alpha-Al2O3 in R-3c, Mo on Al's site, charge -1, spin 1, about C3 symmetry, nucleus: Mo with 6 O at 2.10 to 2.12 Å, part of the defect and with the most spin; DFT-HSE06 (remark: transition-metal guests' couplings missed their lab check; the orbital term is left out, and may be large); isotropic ⁹⁵Mo hyperfine coupling a: 98.6 MHz; anisotropic ⁹⁵Mo hyperfine constant b (A∥ = a + 2b): 14.8 MHz
bixbyite In2O3 in Ia-3, Mo on In's site next to interstitial F, charge +1, spin 1/2, on the In site with 6 O at a mean 2.19 Å, about C1 symmetry, nucleus: Mo with 6 O at 1.85 to 2.18 Å and 1 F at 2.07 Å, part of the defect and with the most spin; DFT-HSE06 (remark: transition-metal guests' couplings missed their lab check; the orbital term is left out, and may be large); isotropic ⁹⁵Mo hyperfine coupling a: 98.9 MHz; anisotropic ⁹⁵Mo hyperfine constant b (A∥ = a + 2b): 34.9 MHz